Relaxed structures from a DFT study of SiH3(NMe2) adsorbed on GaAs(100)-(2×2), ending in As-S pairs

They can include metastable forms and reference structures, such as a clean host or a free molecule. Learned potentials proposed many of the starting structures, and made any amorphous part.

A slab (As36C2Ga32H13NS4Si), relaxed in r2SCAN+rVV10 with the first 36 atoms held:
89
Lattice="11.2952 0 0 0 11.2952 0 0 0 34" pbc="T T F"
H 3.928 4 5
H 10.191 4.471 5
H 9.575 9.648 5
H 4.544 10.119 5
As 6.583 0.917 6.046
As 1.889 1.906 6.046
As 0.935 6.565 6.046
As 7.536 7.554 6.046
As 3.643 3.648 6.442
As 10.476 4.823 6.442
As 9.291 9.296 6.442
As 4.828 10.471 6.442
Ga 2.82 0.202 7.57
Ga 5.652 2.622 7.57
Ga 0.201 2.829 7.589
Ga 2.623 5.642 7.589
Ga 8.467 5.849 7.57
Ga 0.004 8.27 7.57
Ga 5.848 8.477 7.589
Ga 8.271 11.29 7.589
As 9.883 1.412 8.9
As 7.059 4.236 8.859
As 4.236 7.059 8.9
As 1.412 9.883 8.859
As 4.236 1.412 9.121
As 9.883 7.059 9.121
As 1.412 4.236 9.159
As 7.059 9.883 9.159
Ga 0 0 10.432
Ga 5.648 0 10.432
Ga 2.824 2.824 10.432
Ga 8.471 2.824 10.432
Ga 0 5.648 10.432
Ga 5.648 5.648 10.432
Ga 2.824 8.471 10.432
Ga 8.471 8.471 10.432
As 1.455 1.362 11.848
As 7.016 1.463 11.841
As 4.299 4.18 11.846
As 9.82 4.295 11.837
As 7.101 7.009 11.848
As 1.369 7.111 11.845
As 9.952 9.823 11.845
As 4.17 9.938 11.839
Ga 11.278 2.839 13.088
Ga 2.845 5.649 13.094
Ga 5.613 8.466 13.091
Ga 8.493 11.293 13.081
Ga 5.666 2.833 13.421
Ga 8.468 5.642 13.419
Ga 0.019 8.478 13.429
Ga 2.804 11.272 13.42
As 9.877 1.424 14.413
As 1.406 4.252 14.411
As 4.224 7.063 14.444
As 7.057 9.878 14.388
As 4.234 1.397 14.888
As 7.073 4.239 14.924
As 9.893 7.055 14.913
As 1.416 9.874 14.953
Ga 11.181 0.248 16.05
Ga 2.614 2.932 16.034
Ga 8.24 8.58 16.045
Ga 5.876 11.18 16.039
Ga 8.588 2.604 16.068
Ga 0.253 5.551 16.102
Ga 5.541 5.856 16.064
Ga 2.93 8.219 16.123
S 10.442 3.688 17.237
S 3.754 4.704 17.183
S 4.802 9.332 17.237
S 9.299 10.46 17.202
As 7.658 0.803 17.559
As 0.803 2.041 17.562
As 6.449 7.676 17.569
As 2.084 6.39 17.664
H 10.021 7.587 18.137
H 0.458 9.789 18.143
H 2.116 9.763 18.78
C 1.061 9.61 19.034
Si 10.544 7.592 19.528
N 0.858 8.247 19.5
H 0.781 10.363 19.785
H 10.657 6.204 20.031
H 2.79 8.053 20.291
H 9.593 8.361 20.378
C 1.75 7.918 20.607
H 1.62 6.877 20.901
H 1.573 8.559 21.481

A slab (As36C2Ga32H13NS4Si), relaxed in r2SCAN+rVV10 with the first 36 atoms held:
89
Lattice="11.2952 0 0 0 11.2952 0 0 0 34" pbc="T T F"
H 3.928 4 5
H 10.191 4.471 5
H 9.575 9.648 5
H 4.544 10.119 5
As 6.583 0.917 6.046
As 1.889 1.906 6.046
As 0.935 6.565 6.046
As 7.536 7.554 6.046
As 3.643 3.648 6.442
As 10.476 4.823 6.442
As 9.291 9.296 6.442
As 4.828 10.471 6.442
Ga 2.82 0.202 7.57
Ga 5.652 2.622 7.57
Ga 0.201 2.829 7.589
Ga 2.623 5.642 7.589
Ga 8.467 5.849 7.57
Ga 0.004 8.27 7.57
Ga 5.848 8.477 7.589
Ga 8.271 11.29 7.589
As 9.883 1.412 8.9
As 7.059 4.236 8.859
As 4.236 7.059 8.9
As 1.412 9.883 8.859
As 4.236 1.412 9.121
As 9.883 7.059 9.121
As 1.412 4.236 9.159
As 7.059 9.883 9.159
Ga 0 0 10.432
Ga 5.648 0 10.432
Ga 2.824 2.824 10.432
Ga 8.471 2.824 10.432
Ga 0 5.648 10.432
Ga 5.648 5.648 10.432
Ga 2.824 8.471 10.432
Ga 8.471 8.471 10.432
As 1.455 1.36 11.845
As 7.015 1.464 11.844
As 4.302 4.179 11.842
As 9.816 4.294 11.844
As 7.104 7.007 11.847
As 1.369 7.112 11.845
As 9.948 9.825 11.841
As 4.17 9.941 11.844
Ga 11.27 2.824 13.086
Ga 2.851 5.65 13.086
Ga 5.625 8.471 13.088
Ga 8.493 11.293 13.085
Ga 5.666 2.838 13.424
Ga 8.455 5.636 13.43
Ga 0.014 8.481 13.423
Ga 2.807 11.284 13.426
As 9.878 1.413 14.426
As 1.411 4.24 14.389
As 4.239 7.058 14.431
As 7.061 9.882 14.395
As 4.237 1.415 14.902
As 7.057 4.235 14.948
As 9.884 7.061 14.908
As 1.408 9.882 14.939
Ga 2.59 2.937 16.043
Ga 11.178 0.23 16.072
Ga 8.579 2.589 16.081
Ga 0.235 5.539 16.051
Ga 5.54 5.882 16.086
Ga 2.938 8.246 16.075
Ga 8.24 8.582 16.054
Ga 5.875 11.182 16.05
S 10.445 3.685 17.206
S 3.682 4.777 17.221
S 4.766 9.364 17.214
S 9.332 10.421 17.226
As 7.681 0.773 17.581
As 0.795 2.041 17.57
As 2.036 6.428 17.578
As 6.432 7.709 17.58
H 8.269 5.842 18.011
H 7.765 3.758 19.058
Si 8.191 5.149 19.361
H 5.499 4.531 19.939
H 9.55 5.248 19.939
H 5.065 6.247 19.98
C 5.669 5.469 20.47
N 7.08 5.799 20.483
H 6.888 7.893 20.767
C 7.377 7.016 21.214
H 8.453 7.199 21.231
H 5.299 5.354 21.495
H 7.031 6.928 22.25

A slab (As36C2Ga32H13NS4Si), relaxed in r2SCAN+rVV10 with the first 36 atoms held:
89
Lattice="11.2952 0 0 0 11.2952 0 0 0 34" pbc="T T F"
H 3.928 4 5
H 10.191 4.471 5
H 9.575 9.648 5
H 4.544 10.119 5
As 6.583 0.917 6.046
As 1.889 1.906 6.046
As 0.935 6.565 6.046
As 7.536 7.554 6.046
As 3.643 3.648 6.442
As 10.476 4.823 6.442
As 9.291 9.296 6.442
As 4.828 10.471 6.442
Ga 2.82 0.202 7.57
Ga 5.652 2.622 7.57
Ga 0.201 2.829 7.589
Ga 2.623 5.642 7.589
Ga 8.467 5.849 7.57
Ga 0.004 8.27 7.57
Ga 5.848 8.477 7.589
Ga 8.271 11.29 7.589
As 9.883 1.412 8.9
As 7.059 4.236 8.859
As 4.236 7.059 8.9
As 1.412 9.883 8.859
As 4.236 1.412 9.121
As 9.883 7.059 9.121
As 1.412 4.236 9.159
As 7.059 9.883 9.159
Ga 0 0 10.432
Ga 5.648 0 10.432
Ga 2.824 2.824 10.432
Ga 8.471 2.824 10.432
Ga 0 5.648 10.432
Ga 5.648 5.648 10.432
Ga 2.824 8.471 10.432
Ga 8.471 8.471 10.432
As 1.458 1.357 11.844
As 7.016 1.463 11.846
As 4.301 4.179 11.844
As 9.818 4.293 11.84
As 7.101 7.008 11.845
As 1.368 7.113 11.846
As 9.949 9.826 11.844
As 4.17 9.941 11.843
Ga 8.495 -0.001 13.088
Ga 11.274 2.824 13.081
Ga 2.847 5.649 13.088
Ga 5.622 8.471 13.089
Ga 5.663 2.835 13.425
Ga 8.459 5.64 13.42
Ga 0.015 8.482 13.428
Ga 2.807 11.28 13.427
As 9.886 1.414 14.423
As 1.409 4.237 14.391
As 4.23 7.064 14.433
As 7.064 9.877 14.396
As 4.235 1.408 14.905
As 7.064 4.238 14.936
As 9.883 7.056 14.904
As 1.412 9.882 14.952
Ga 2.596 2.94 16.045
Ga 5.882 11.18 16.048
Ga 11.184 0.239 16.077
Ga 8.587 2.597 16.071
Ga 0.227 5.533 16.053
Ga 5.54 5.879 16.071
Ga 2.932 8.236 16.095
Ga 8.245 8.58 16.058
S 10.431 3.7 17.226
S 3.709 4.76 17.21
S 4.793 9.339 17.231
S 9.325 10.44 17.215
As 7.678 0.788 17.57
As 0.79 2.056 17.575
As 2.038 6.391 17.574
As 6.443 7.688 17.582
H 10.894 7.652 18.183
H 1.715 10.424 18.718
H 0.093 10.679 19.397
C 1.095 10.311 19.626
Si 11.007 7.949 19.663
H 3.088 8.469 19.763
H 9.737 8.634 20.01
N 1.041 8.94 20.084
H 11.144 6.654 20.369
H 1.527 10.961 20.395
C 2.318 8.433 20.547
H 2.221 7.399 20.876
H 2.677 9.034 21.392

A slab (As36C2Ga32H13NS4Si), relaxed in r2SCAN+rVV10 with the first 36 atoms held:
89
Lattice="11.2952 0 0 0 11.2952 0 0 0 34" pbc="T T F"
H 3.928 4 5
H 10.191 4.471 5
H 9.575 9.648 5
H 4.544 10.119 5
As 6.583 0.917 6.046
As 1.889 1.906 6.046
As 0.935 6.565 6.046
As 7.536 7.554 6.046
As 3.643 3.648 6.442
As 10.476 4.823 6.442
As 9.291 9.296 6.442
As 4.828 10.471 6.442
Ga 2.82 0.202 7.57
Ga 5.652 2.622 7.57
Ga 0.201 2.829 7.589
Ga 2.623 5.642 7.589
Ga 8.467 5.849 7.57
Ga 0.004 8.27 7.57
Ga 5.848 8.477 7.589
Ga 8.271 11.29 7.589
As 9.883 1.412 8.9
As 7.059 4.236 8.859
As 4.236 7.059 8.9
As 1.412 9.883 8.859
As 4.236 1.412 9.121
As 9.883 7.059 9.121
As 1.412 4.236 9.159
As 7.059 9.883 9.159
Ga 0 0 10.432
Ga 5.648 0 10.432
Ga 2.824 2.824 10.432
Ga 8.471 2.824 10.432
Ga 0 5.648 10.432
Ga 5.648 5.648 10.432
Ga 2.824 8.471 10.432
Ga 8.471 8.471 10.432
As 1.455 1.361 11.845
As 7.017 1.462 11.844
As 4.301 4.179 11.841
As 9.819 4.293 11.844
As 7.106 7.006 11.846
As 1.367 7.112 11.845
As 9.95 9.824 11.843
As 4.171 9.94 11.844
Ga 11.272 2.824 13.089
Ga 2.849 5.65 13.085
Ga 5.627 8.471 13.087
Ga 8.496 11.293 13.086
Ga 5.666 2.838 13.42
Ga 8.457 5.635 13.428
Ga 0.013 8.48 13.427
Ga 2.808 11.284 13.425
As 9.879 1.413 14.429
As 1.413 4.24 14.393
As 4.24 7.057 14.427
As 7.065 9.879 14.396
As 4.239 1.415 14.9
As 7.057 4.234 14.94
As 9.884 7.058 14.914
As 1.409 9.883 14.941
Ga 2.598 2.938 16.045
Ga 5.88 11.185 16.046
Ga 11.18 0.23 16.076
Ga 8.58 2.593 16.08
Ga 0.238 5.537 16.057
Ga 5.538 5.876 16.081
Ga 2.943 8.248 16.07
Ga 8.237 8.578 16.062
S 10.447 3.681 17.212
S 3.695 4.772 17.225
S 4.775 9.364 17.213
S 9.331 10.424 17.232
As 7.679 0.778 17.581
As 0.8 2.042 17.571
As 2.049 6.428 17.575
As 6.417 7.698 17.58
H 7.859 5.322 18.074
H 10.569 7.33 18.836
Si 8.153 5.114 19.541
H 8.969 7.753 19.48
H 0.307 5.119 19.695
C 9.896 7.217 19.704
H 8.216 3.657 19.804
N 9.632 5.828 20.007
H 6.995 5.718 20.251
C 10.798 5.087 20.442
H 10.544 4.042 20.615
H 10.372 7.722 20.552
H 11.193 5.507 21.375
